Calculated properties

r²SCAN+rVV10 predicts that amorphous Se0.71Sb0.29 has a mean Born effective charge of antimony of 2.91 e and a mean Born effective charge of selenium of -1.19 e.

r²SCAN+rVV10 gives amorphous Se0.67Sb0.33 a mean Born effective charge of antimony of 2.99 e and a mean Born effective charge of selenium of -1.48 e.